Task: estimate the HSE06 result for a neutral niobium-on-molybdenum antisite defect (site 2 of 4) in Mo<sub>15</sub>Nb (Pm-3m) (32-atom cell, Mo-rich growth conditions) (remark: doubtful: it includes the strain energy of another functional's geometry).
Answer: defect formation enthalpy ΔH<sub>f</sub> -0.17 eV

Q: What does HSE06+D3(BJ) give for the neutral lithium interstitial in NbS<sub>8</sub>V<sub>2</sub>W (P3m1) (36-atom supercell, referenced to the pure elements) (remark: doubtful: it includes the strain energy of another functional's geometry)?
A: The defect formation enthalpy ΔH<sub>f</sub> is -2.64 eV.

Q: What does r2SCAN give for a neutral barium-on-indium antisite defect (site 3 of 3) in Ag<sub>6</sub>BaIn<sub>6</sub> (C2/m) (26-atom supercell, referenced to the pure elements)?
A: The defect formation enthalpy ΔH<sub>f</sub> is 0.88 eV.

Q: What does PBEsol give for a neutral missing gold atom in Au<sub>2</sub>Nb<sub>5</sub> (I4/mmm) (35-atom cell, Nb-rich growth conditions)?
A: The defect formation enthalpy ΔH<sub>f</sub> is 1.33 eV.

Q: What does BEEF-vdW give for a neutral aluminum-on-indium antisite defect in AlIn<sub>3</sub>O<sub>8</sub>Zn<sub>2</sub> (R-3m) (28-atom supercell, referenced to the pure elements) (remark: doubtful: it includes the strain energy of another functional's geometry)?
A: The defect formation enthalpy ΔH<sub>f</sub> is -4.09 eV.

Q: What does PBEsol give for a neutral Sc vacancy (8-fold site) in Sc4BiAs2 (P21/m) (28-atom cell, from the pure elements)?
A: The defect formation enthalpy ΔH<sub>f</sub> is 2.19 eV.

Task: estimate the LDA result for a neutral missing nitrogen atom (next to 4 Hf and 2 Ti) in Hf<sub>3</sub>N<sub>2</sub>Ti (Amm2) (24-atom supercell, referenced to the pure elements) (remark: doubtful: it includes the strain energy of another functional's geometry).
Answer: defect formation enthalpy ΔH<sub>f</sub> 5.36 eV

Q: What does AM05 give for a neutral nickel-on-magnesium antisite defect in BMg<sub>2</sub>Ni<sub>3</sub> (R-3m) (24-atom supercell, referenced to the pure elements) (remark: doubtful: it includes the strain energy of another functional's geometry)?
A: The defect formation enthalpy ΔH<sub>f</sub> is 0.68 eV.

Task: estimate the SevenNet-0 (machine-learned potential) result for a neutral missing selenium atom (site 2 of 3) in Sc<sub>5</sub>Se<sub>5</sub>Te (P-1) (33-atom supercell, referenced to the pure elements).
Answer: defect formation enthalpy ΔH<sub>f</sub> 3.99 eV

Q: What does r2SCAN give for a neutral Bi interstitial in Zr8Bi (I4/mmm) (27-atom cell, Zr-rich)?
A: The defect formation enthalpy ΔH<sub>f</sub> is 4.51 eV.

Task: estimate the PBEsol result for the neutral carbon interstitial in Ge<sub>4</sub>Rh<sub>6</sub>Zr (P-6m2) (33-atom supercell, referenced to the pure elements).
Answer: defect formation enthalpy ΔH<sub>f</sub> 1.79 eV

Task: estimate the HSE06 result for a neutral mercury-on-magnesium antisite defect in Cd<sub>2</sub>HgMgTe<sub>4</sub> (I-42m) (40-atom supercell, referenced to the pure elements).
Answer: defect formation enthalpy ΔH<sub>f</sub> 1.52 eV

Task: estimate the HSE06 result for a neutral Fe-on-Ge antisite in Mn4FeGe3 (P-31m) (32-atom cell, from the pure elements) (remark: doubtful: it includes the strain energy of another functional's geometry).
Answer: defect formation enthalpy ΔH<sub>f</sub> 0.35 eV

Task: estimate the HSE06 result for a neutral missing magnesium atom (11-fold site) in In<sub>2</sub>Mg<sub>4</sub>N (I4<sub>1</sub>/amd) (28-atom supercell, referenced to the pure elements) (remark: doubtful: it includes the strain energy of another functional's geometry).
Answer: defect formation enthalpy ΔH<sub>f</sub> 1.40 eV

Q: What does HSE06 give for a neutral W vacancy (14-fold site) in Ta2VW3 (P4/mmm) (24-atom cell, from the pure elements) (remark: doubtful: it includes the strain energy of another functional's geometry)?
A: The defect formation enthalpy ΔH<sub>f</sub> is 3.87 eV.

Q: What does LDA give for a neutral germanium-on-gold antisite defect (next to 10 Au and 2 Ge) in Au<sub>8</sub>Ge (I4/mmm) (27-atom cell, Ge-rich growth conditions) (remark: doubtful: it includes the strain energy of another functional's geometry)?
A: The defect formation enthalpy ΔH<sub>f</sub> is 0.27 eV.

Q: What does PBEsol give for a neutral ruthenium-on-tellurium antisite defect (3-fold site) in Ru<sub>3</sub>Te<sub>8</sub> (R-3) (33-atom cell, Ru-rich growth conditions)?
A: The defect formation enthalpy ΔH<sub>f</sub> is 2.89 eV.

Task: estimate the PBEsol result for a neutral missing oxygen atom (site 1 of 3) in double perovskite Ca<sub>2</sub>CoO<sub>6</sub>Te (40-atom supercell, referenced to the pure elements).
Answer: defect formation enthalpy ΔH<sub>f</sub> 2.98 eV

Task: estimate the PET-OMAD-S (machine-learned potential) result for a neutral Si vacancy in Y3Si (Pnma) (32-atom cell, Y-rich).
Answer: defect formation enthalpy ΔH<sub>f</sub> 0.73 eV

Q: What does LDA give for neutral interstitial sodium in AgCl<sub>6</sub>Na (P-1) (32-atom supercell, referenced to the pure elements) (remark: doubtful: it includes the strain energy of another functional's geometry)?
A: The defect formation enthalpy ΔH<sub>f</sub> is -3.19 eV.

Task: estimate the r2SCAN result for a neutral mercury-on-magnesium antisite defect in HgMgTe<sub>4</sub>Zn<sub>2</sub> (P3m1) (32-atom supercell, referenced to the pure elements).
Answer: defect formation enthalpy ΔH<sub>f</sub> 1.75 eV

Task: estimate the LDA result for a neutral Zn vacancy in Zn2PBr (I-42d) (32-atom cell, from the pure elements) (remark: doubtful: it includes the strain energy of another functional's geometry).
Answer: defect formation enthalpy ΔH<sub>f</sub> 1.79 eV

Q: What does HSE06 give for a neutral missing strontium atom (9-fold site) in InOSr<sub>3</sub> (Pmma) (30-atom supercell, referenced to the pure elements) (remark: doubtful: it includes the strain energy of another functional's geometry)?
A: The defect formation enthalpy ΔH<sub>f</sub> is 2.17 eV.

Task: estimate the r2SCAN-L result for a neutral molybdenum-on-niobium antisite defect in Mo<sub>2</sub>Nb<sub>2</sub>W<sub>3</sub> (R-3m) (28-atom supercell, referenced to the pure elements) (remark: doubtful: it includes the strain energy of another functional's geometry).
Answer: defect formation enthalpy ΔH<sub>f</sub> 0.19 eV

Task: estimate the PET-OMat-S (machine-learned potential) result for a neutral C interstitial in TiCoAl4 (Amm2) (36-atom cell, from the pure elements).
Answer: defect formation enthalpy ΔH<sub>f</sub> 1.13 eV

Task: estimate the LDA result for a neutral missing silver atom (site 7 of 7) in Ag<sub>14</sub>GaGe (Amm2) (32-atom supercell, referenced to the pure elements) (remark: doubtful: it includes the strain energy of another functional's geometry).
Answer: defect formation enthalpy ΔH<sub>f</sub> 1.37 eV

Task: estimate the HSE06 result for a neutral Br vacancy in a sheet of LuH2Br (32-atom cell, from the pure elements) (remark: doubtful: it includes the strain energy of another functional's geometry).
Answer: defect formation enthalpy ΔH<sub>f</sub> 3.64 eV

Task: estimate the PET-OMat-S (machine-learned potential) result for a neutral Cu vacancy (site 2 of 7) in AuCu14Al (Amm2) (48-atom cell, from the pure elements).
Answer: defect formation enthalpy ΔH<sub>f</sub> 1.22 eV

Task: estimate the LAK result for a neutral Ni vacancy (next to 8 Al and 6 Ni) in Ni3CuAl2 (P4/mmm) (24-atom cell, from the pure elements) (remark: doubtful: it includes the strain energy of another functional's geometry).
Answer: defect formation enthalpy ΔH<sub>f</sub> 1.21 eV

Task: estimate the PET-OMat-S (machine-learned potential) result for a neutral aluminum-on-nickel antisite defect (site 2 of 3) in AlGe<sub>3</sub>Ni<sub>4</sub>Sr<sub>2</sub> (P-4m2) (30-atom supercell, referenced to the pure elements).
Answer: defect formation enthalpy ΔH<sub>f</sub> 0.08 eV

Task: estimate the r2SCAN+SOC result for a neutral missing tantalum atom in Mo<sub>2</sub>TaTi (P4/mmm) (32-atom supercell, referenced to the pure elements).
Answer: defect formation enthalpy ΔH<sub>f</sub> 3.68 eV

Task: estimate the HSE06 result for a neutral Zr vacancy in HfZrAg (P4/nmm) (24-atom cell, from the pure elements) (remark: doubtful: it includes the strain energy of another functional's geometry).
Answer: defect formation enthalpy ΔH<sub>f</sub> 2.56 eV